r2SCANh run on Be₁₆Ge₈P₃₂PbSi₇ in I4̄, tetragonal finished: formation enthalpy = -0.4 eV/atom
r2SCAN meta-GGA run on NTiZr₂ in P6₃/mmc, hexagonal finished: formation enthalpy = -0.9 eV/atom
r2SCAN meta-GGA run on ReGa2 in Fddd finished: formation enthalpy = 0.0 eV/atom
r2SCAN meta-GGA run on GePd₅Zr in P4/mmm, tetragonal finished: formation enthalpy = -0.7 eV/atom
r2SCAN meta-GGA run on Sc₃SiTe₂ in P3̄m1, trigonal finished: formation enthalpy = -1.2 eV/atom
r2SCAN+rVV10 run on MgO₁₂S₃Zr in R3̄, rhombohedral finished: formation enthalpy = -2.1 eV/atom
r2SCANh run on Ba₃InN in C2/m, monoclinic finished: formation enthalpy = -0.6 eV/atom
r2SCAN meta-GGA run on SiTaZr in Pnma, orthorhombic finished: formation enthalpy = -0.8 eV/atom